Ti₅Ru₃ [P4/mmm], biaxially strained by +2.4% in the (100) plane; HSE12s; density of electronic states g(E) within roughly 0.2 eV on either side of the Fermi level: 0.589 states/eV per atom
InHfZr₂N₄ [P2/m]; PBEsol; density of electronic states g(E) within roughly 0.2 eV on either side of the Fermi level: 0.329 states/eV per atom; G_Hill: 124.4 GPa; VRH Young's modulus: 318.2 GPa; ν (Hill average): 0.279; longitudinal sound velocity v_l (polycrystalline): 6.625 km/s; transverse elastic wave velocity in the polycrystal: 3.666 km/s
CGeSi3 [C2/m], at 16 GPa; PBEsol; density of electronic states g(E) within roughly 0.2 eV on either side of the Fermi level: 0.221 states/eV per atom
Nb₂Co₃Ir [R3̄m]; PBEsol; density of electronic states g(E) within roughly 0.2 eV on either side of the Fermi level: 1.540 states/eV per atom
Zr₂Si [I4/mmm]; HSE06; density of electronic states g(E) within roughly 0.2 eV on either side of the Fermi level: 0.474 states/eV per atom
Sc₄BAs₂ [I4/mmm], at the lattice parameters of Sc₄BSb₂; HSE06; density of electronic states g(E) within roughly 0.2 eV on either side of the Fermi level: 0.563 states/eV per atom
WPt₂Co [Cmcm]; v2-sregTM; density of electronic states g(E) within roughly 0.2 eV on either side of the Fermi level: 0.856 states/eV per atom; spin polarization near E_F: -40.69 %; largest on-site spin moment: 0.760 Bohr magnetons
HfTaSi [P6̄2m], at the lattice parameters of HfMoSi; PBEsol; density of electronic states g(E) within roughly 0.2 eV on either side of the Fermi level: 0.865 states/eV per atom
Ta₂Co [I4/mcm], uniaxial strain ε = -1.5% along [110]; mTASK (remark: doubtful: the average over energy may be far from the value at the Fermi level itself, and can even change the other way); density of electronic states g(E) within roughly 0.2 eV on either side of the Fermi level: 0.780 states/eV per atom
Hf₃Mn₂Ag [P4/mmm]; LDA; density of electronic states g(E) within roughly 0.2 eV on either side of the Fermi level: 0.767 states/eV per atom; G_Hill: 50.76 GPa; VRH Young's modulus: 137.8 GPa; elastic stiffness c11: 292.2 GPa; elastic stiffness c12: 86.54 GPa; elastic stiffness c13: 120.0 GPa
HfSc₂PdCu₂Zn₃ [Amm2], (001) plane strained biaxially by +1.5%, remaining dimensions unchanged; r2SCAN; density of electronic states g(E) within roughly 0.2 eV on either side of the Fermi level: 0.725 states/eV per atom; energy relative to the unstrained structure: 5.371 meV per atom; average in-plane stress (tensile positive): 3.305 GPa
Sc₅Co₄Pb [P4/mmm]; LDA; density of electronic states g(E) within roughly 0.2 eV on either side of the Fermi level: 0.575 states/eV per atom; largest on-site spin moment: 0.000 Bohr magnetons
VS2 [Fmm2]; r2SCAN+D3(BJ); density of electronic states g(E) within roughly 0.2 eV on either side of the Fermi level: 0.206 states/eV per atom; average v_F: 1.478 10⁵ m/s; spin polarization near E_F: -70.41 %; largest on-site spin moment: 1.012 Bohr magnetons
Zr₂Co₂Sn [P4/mbm], under uniaxial strain of +3% in the [001] direction, other dimensions fixed; PBEsol; density of electronic states g(E) within roughly 0.2 eV on either side of the Fermi level: 0.928 states/eV per atom; energy relative to the unstrained structure: 9.070 meV per atom; axial stress under uniaxial loading (tensile positive): 5.685 GPa
NbCu₂ [Fd3̄m]; PBEsol; density of electronic states g(E) within roughly 0.2 eV on either side of the Fermi level: 1.289 states/eV per atom; spin polarization near E_F: -17.27 %; G_Hill: 67.98 GPa; VRH Young's modulus: 181.4 GPa; elastic stiffness c11: 276.3 GPa; elastic stiffness c12: 135.1 GPa
VMnFeGa [F4̄3m], uniaxial strain ε = +2.4% along [111]; r2SCAN (remark: doubtful); density of electronic states g(E) within roughly 0.2 eV on either side of the Fermi level: 0.720 states/eV per atom; average v_F: 2.382 10⁵ m/s; spin polarization near E_F: -25.19 %; largest on-site spin moment: 3.548 Bohr magnetons; m_L (most magnetic element): 0.014 Bohr magnetons; energy relative to the unstrained structure: 5.263 meV per atom
SrCaIrPtSn₄ [Amm2], biaxially strained by +0.5% in the (001) plane; PBEsol; density of electronic states g(E) within roughly 0.2 eV on either side of the Fermi level: 0.387 states/eV per atom; energy relative to the unstrained structure: 0.646 meV per atom; average in-plane stress (tensile positive): 0.846 GPa
FeNi5Pd [Imm2]; PBEsol; density of electronic states g(E) within roughly 0.2 eV on either side of the Fermi level: 1.299 states/eV per atom; spin polarization near E_F: -75.06 %; largest on-site spin moment: 2.784 Bohr magnetons
Y2AuCu [Pmc21], on the lattice of La2AuCu; HSEsol; density of electronic states g(E) within roughly 0.2 eV on either side of the Fermi level: 0.645 states/eV per atom
Ge₃SiC₂ [Cm]; HSE06; density of electronic states g(E) within roughly 0.2 eV on either side of the Fermi level: 0.032 states/eV per atom
Co2NiSi2 [R3m]; HISS; density of electronic states g(E) within roughly 0.2 eV on either side of the Fermi level: 0.327 states/eV per atom
full-Heusler MnCo₂Sn, uniaxial strain ε = +3% along [110]; LDA; density of electronic states g(E) within roughly 0.2 eV on either side of the Fermi level: 0.339 states/eV per atom; average v_F: 5.106 10⁵ m/s; spin polarization near E_F: 73.73 %; largest on-site spin moment: 3.065 Bohr magnetons; magneto-crystalline anisotropy energy per atom (positive values indicate an easy axis): 0.019 meV per atom; MCA energy density (+ easy axis, − easy plane): 0.238 MJ/m³; vs experiment: unstrained MnCo2Sn (L2_1, Fm-3m): ordered moment 3.6 μB (for Mn)
Ba₂CuO₂F₂ [I4/mmm], P = 2 GPa; PBEsol; density of electronic states g(E) within roughly 0.2 eV on either side of the Fermi level: 0.104 states/eV per atom
Eu2NiCuAs2 [P-6m2]; PBEsol; density of electronic states g(E) within roughly 0.2 eV on either side of the Fermi level: 2.290 states/eV per atom; spin polarization near E_F: 92.95 %; largest on-site spin moment: 6.680 Bohr magnetons
CoRu₃Cu₄ [P4mm]; HSE06; density of electronic states g(E) within roughly 0.2 eV on either side of the Fermi level: 0.462 states/eV per atom
Cu₂CrI₆ [R3]; LDA; density of electronic states g(E) within roughly 0.2 eV on either side of the Fermi level: 0.898 states/eV per atom; spin polarization near E_F: 39.89 %; largest on-site spin moment: 2.848 Bohr magnetons
HfZr₃Ni₂Ge₂Si₂ [Cm], biaxially strained by -4.5% in the (010) plane; LDA (remark: doubtful: the average over energy may be far from the value at the Fermi level itself, and can even change the other way); density of electronic states g(E) within roughly 0.2 eV on either side of the Fermi level: 0.466 states/eV per atom
RuPt₂NiAl₄ [Cmmm], biaxially strained by +2% in the (010) plane; MS2; density of electronic states g(E) within roughly 0.2 eV on either side of the Fermi level: 0.456 states/eV per atom
Bi3Se4 [R-3m], -3% biaxial strain in the (0001) plane, other dimensions held; mBEEF; density of electronic states g(E) within roughly 0.2 eV on either side of the Fermi level: 0.474 states/eV per atom
MoSiO2 [P3m1], at 4 GPa; LDA; density of electronic states g(E) within roughly 0.2 eV on either side of the Fermi level: 0.303 states/eV per atom; average v_F: 5.727 10⁵ m/s
Co₄PtAl₅ [P4/mmm], (001) plane strained biaxially by +1.6%, remaining dimensions unchanged; r2SCAN; density of electronic states g(E) within roughly 0.2 eV on either side of the Fermi level: 0.351 states/eV per atom; average in-plane stress (tensile positive): 6.768 GPa
Mg₂CoZn₃ [R3̄m], +3.6% shear, axes [112̄0] and [11̄00]; HISS (remark: doubtful: the cells may be in different spin or electronic states, so their differences needn't come from the stated change); density of electronic states g(E) within roughly 0.2 eV on either side of the Fermi level: 0.407 states/eV per atom; energy relative to the unstrained structure: 2.400 meV per atom; shearing stress: 1.689 GPa